aqueous species Pt(OH)6²⁻, S = 0 state in an octahedral environment by B3LYP-D4/C-PCM with no outer waters → r(Pt-OH) 2.026 Å
H-capped silicon (100)-(2×1) surface, one H on each atom of the dimers, reaction Si-H* + SiCl4 → Si-SiCl3* + HCl, A = 1.18 nm², P = 10 Pa by transition-state theory on HSE06-D3(BJ)//r²SCAN+rVV10 (remark: r2SCAN+rVV10 missed its lab check on sticking probabilities; an upper limit; other bonds change too; with estimated vibrations) → log₁₀ of the net reaction rate per surface site (s⁻¹) at 150 °C, side reactions ignored -18.1, log₁₀ of the net reaction rate per surface site (s⁻¹) at 250 °C, side reactions ignored -14.6, log₁₀ of the net reaction rate per surface site (s⁻¹) at 350 °C, side reactions ignored -12.2, log₁₀ of the net reaction rate per surface site (s⁻¹) at 450 °C, side reactions ignored -10.4
Ru (P63/mmc), interstitial Br, under 1 bar of Br2, if no compound forms by r2SCAN (remark: not checked against measurements; the small cell strains the interstitial, raising its energy) → common logarithm of the equilibrium Br-to-host atom ratio in solid solution at 100 °C -133.8, common logarithm of the equilibrium Br-to-host atom ratio in solid solution at 400 °C -76.5, common logarithm of the equilibrium Br-to-host atom ratio in solid solution at 800 °C -49.9
F⁻ attack on a SiF3-GeH3 cluster representing SiGe with Si–Ge bond rupture in aqueous medium, associative pathway, 3 additional explicit waters, etchant concentration 1 mol/L by ωB97M-V/C-PCM//B3LYP-D4 (remark: this method missed its lab check) → Gibbs free energy of the reactant complex relative to the separated reactants at 25 °C 43.8 kJ/mol, free energy of intermediate 1 (adduct) at 25 °C with respect to the separated reactants -28.8 kJ/mol, Gibbs energy of the Si–O bond-forming transition state (TS2) at 25 °C measured from the reactants at infinite separation -16.2 kJ/mol, free energy of intermediate 2 (an adduct) with respect to the isolated reactants at 25 °C -22.2 kJ/mol, Gibbs free energy change from the isolated reactants to transition state 3 (silicon–germanium bond scission) at 25 °C 23.6 kJ/mol, ΔG(INT3) vs. separated reactants (bond broken, new group on the center, 25 °C) -5.2 kJ/mol
amorphous indium gallium zinc oxide with an atomic ratio of In:Ga:Zn = 2:1:1, O atom (of a hydroxyl; neighbours In at 2.07 Å (which has 5 O), Zn at 2.15 Å (4 O); H at 0.976 Å; 0.98 Å from the defect) at an O vacancy holding two H (charge +2; as one H on metal and a hydroxyl; the missing O was bonded to 2 In and 2 Zn; nearest metals Zn at 1.9 Å, In at 2.2 Å, In at 2.2 Å, Zn at 2.6 Å and Zn at 3.5 Å) by LAK ΔSCF on r²SCAN geometries (remark: a learned potential made the glass; without the cell's charged background, about 0.2 eV higher per unit of positive charge) → O 1s core-level binding energy shift relative to the O average in the defect-free film 1.33 eV
elementary step cyclo[C(CCH)CCHCHCH]* + O* -> cyclo[C(CCH)CCCHCH]* + OH* on the Ir(211) surface by rev-vdW-DF2 (remark: not checked against measurements) → reaction energy at infinite separation of the adsorbed species 0.76 eV
LaGa6 (P4/nbm), r2SCAN structure by r²SCAN + SOC + Boltzmann transport with a constant relaxation time (remark: the same calculation in r2SCAN missed its lab check on Hall coefficients for a constant mean free path; so anisotropic that a polycrystal's value can lie far from the mean) → normal Hall coefficient at 295 K (low field along a, negative for n-type conduction) -11.8 ×10⁻¹⁰ m³/C, ordinary part of the weak-field Hall coefficient at 295 K for H//c (R_H < 0 if electron-like) -3.03 ×10⁻¹⁰ m³/C, directional mean of the ordinary Hall coefficient for ω_cτ ≪ 1 at 295 K (R_H < 0 for electrons) -8.85 ×10⁻¹⁰ m³/C
SiGe (F-43m) with a substitutional nitrogen concentration of 1.5×10²¹ cm⁻³ (6.25% of the silicon sublattice), ordered alloy host, periodically repeated neutral impurities of -43m point symmetry, r2SCAN lattice of the dopant-free host by r2SCAN (remark: not checked against measurements) → ⟨d_NN⟩ around N 2.139 Å, N off-centering distance 0.00 Å, avg. NN bond length of the replaced host atom (undoped) 2.402 Å
Rb–Os pair (neutral atoms, isolated), lowest-lying state found, measured from the free-atom dissociation limit by scalar-relativistic r²SCAN (remark: not checked against measurements) → interaction energy at a separation of 0.8 Å 594.9 eV, interaction energy at a separation of 0.9 Å 366.3 eV, interaction energy at a separation of 1 Å 228.5 eV
Ta3N5 (tantalum(V) nitride) (Cmcm), hydrogen on the nitrogen site, 8f position, CN = 3 (Ta), average neighbour distance 2.01 Å by DD-RSH-CAM + a hydrogenic model with r²SCAN's band mass → (2+/+) double donor level above the valence band 2.29 eV, (2+/+) double donor level below the conduction band 0.01 eV, (+/0) donor level above the valence band 2.30 eV, (+/0) donor level below the conduction band 0.00 eV
bixbyite indium oxide, carbon-zinc pair (C_O–Zn_In), charge state +3, C1 symmetry by PBEsol at r²SCAN's lattice → average C–O bond length over 2 bonds to the defect C 1.284 Å
Cl on O's site in amorphous Ga2O3, charge -1, as a chloride ion, with two electrons trapped near it, with Cl bonded to Ga at 2.30 Å by r2SCAN (remark: a learned potential made the glass; the ion has left its site, so it's more like an interstitial near a neutral vacancy) → largest harmonic vibrational wavenumber with only the defect atoms free to move 292 cm⁻¹, net charge on that Cl (Bader partitioning) -0.65 e
clean (110) surface of molybdenum, reaction TiCl4 → TiCl2* + Cl* + Cl* (in which further bonds part too), 1.12 nm² surface unit cell by r²SCAN+rVV10 (remark: this method missed its lab check on barriers; a higher saddle may lie on the way; an unconfirmed saddle; the saddle may be that of another motion) → TS energy relative to separated reactants -4.06 eV, largest local barrier along the path, from an on-path minimum 0.00 eV
F at the Σ9 (114)[1-10] symmetric tilt grain boundary in fcc Rh, substituting for Rh on the boundary plane, one solute atom per 1.23 nm² by r2SCAN (remark: this method missed its lab check) → E_seg relative to a substitutional site in bulk Rh (negative if bound) -0.70 eV
InAs (P63mc), slip by 1/3[-12-10] on (10-10), between atomic planes 2.49 Å apart by PBEsol on r²SCAN geometries (remark: not checked against measurements) → unstable SFE with out-of-plane relaxation only 753 mJ/m²
the MnP-type NiSi(010) / 3.5 N atoms per nm² / MnP-type NiSi(010) junction, listed from the bottom up, close-packed rows parallel by r2SCAN (remark: this method missed its lab check; an idealized interface; the parted faces rebuild) → work of separation at the weakest cut 2.70 J m⁻²